Within EAM (force field), Au5Co (space group Cmmm, no. 65) (remark: not the ground state; doubtful: it relaxed to a cell whose proportions differ from the given one's by over 8%) is found to have a shear modulus (Hill average) of 36.18 GPa, a Young's modulus (Hill average) of 101.6 GPa, a Poisson's ratio (Hill average) of 0.404, a longitudinal speed of sound in a polycrystal of 3.524 km/s, a transverse speed of sound in a polycrystal of 1.415 km/s and an elastic Debye temperature of 189.4 K.
RuK2ClBr5 (space group I4mm, no. 107) was studied in PBEsol+DMFT, where its largest lasting moment of a d shell in the paramagnet equals 1.723 μB and its largest instantaneous moment of a d shell equals 2.124 μB.
W3Ta (space group Immm, no. 71) was studied in GGA-PBEsol, where its volume equals 16.1 Å³ per atom.
Bi4SeTe5 (space group R-3m) was studied in r2SCAN+rVV10, where its volume equals 33.9 Å³ per atom.
Within r²SCAN, Cu4BaAs2 (space group Cmmm, no. 65) (+1.2% biaxial strain in the (100) plane) is found to have a lowest optical phonon at the zone centre (negative if imaginary) of 36.65 cm⁻¹.
MgH2 (space group Pnma) was studied in DFT-LDA, where its theoretical smallest direct gap equals 3.264 eV.
Within r²SCAN, CaLaNiCu (space group Amm2) (-3% uniaxial strain along [001]) is found to have a lowest optical phonon at the zone centre (negative if imaginary) of 78.18 cm⁻¹.
Within DFT-LDA, SnSi4Ge2C (space group Cm, no. 8) (-3% biaxial strain in the (001) plane) (remark: doubtful) is found to have an energy relative to the unstrained cell of 17.02 meV/atom.
Zn2TiGeO6 (space group R3) was studied in N12, where its volume equals 9.7 Å³ per atom.
Within GGA-PBEsol, NiFe (space group Cmmm) is found to have a lowest optical phonon at the zone centre (negative if imaginary) of 171.6 cm⁻¹.
Within r²SCAN, Ti3WSi3Ge (space group Pm, no. 6) is found to have a formation energy of -0.33 eV per atom.
ordered Ge3.5Si1.5C2 (space group R3m, no. 160) was studied in PET-MAD-S 1.6 (machine-learned potential), where its lowest optical phonon at the zone centre (negative if imaginary) equals 47.52 cm⁻¹.
PdZr2N (space group R3m, no. 160) was studied in HSE, where its volume equals 15.5 Å³ per atom.
Within r²SCAN, Be2C3 (space group Pnnm, no. 58) (+2.4% uniaxial strain along [010]) is found to have a lowest optical phonon at the zone centre (negative if imaginary) of 259.9 cm⁻¹, a mean electronic relative permittivity of 6.895 and a long-wavelength refractive index (mean over directions) of 2.626.
Within GGA-PBEsol, ordered YRu2GeAs0.5P0.5 (space group Amm2, no. 38) (remark: doubtful: it relaxed to a cell whose proportions differ from the given one's by over 8%) is found to have a theoretical band gap of 0.00 eV.
Al2Ru (space group I4/mmm, no. 139) was studied in r²SCAN, where its volume equals 13.7 Å³ per atom.
In2BiSbSe4Te2 (space group Cm) was studied in HSE06+D3(BJ), where its formation energy equals -0.44 eV per atom.
Within optB86b-vdW, ordered Ta0.5Nb0.5F4 (space group Cmmm, no. 65) is found to have a volume of 13.4 Å³ per atom.
Within GGA-PBEsol, cotunnite-type PbBr2 (remark: without LO-TO splitting) is found to have a highest zone-center phonon of 145 cm⁻¹.
Within r²SCAN, Mg2SnZnO4 (space group Pmm2) is found to have a static dielectric constant of 25.9.
Within r²SCAN, AuV8 (space group I4/mmm, no. 139) (+1% biaxial strain in the (001) plane) is found to have a lowest optical phonon at the zone centre (negative if imaginary) of 111.7 cm⁻¹.
LiRhSe2 (space group R-3m) was studied in GGA-PBEsol, where its transverse speed of sound in a polycrystal equals 2.040 km/s and its elastic Debye temperature equals 259.5 K.
SnWTa2Te8 (space group P3m1, no. 156) was studied in HSE, where its theoretical band gap equals 0.00 eV.
InTl3K2Br6 (space group C2, no. 5) was studied in optB88-vdW, where its theoretical band gap equals 2.56 eV.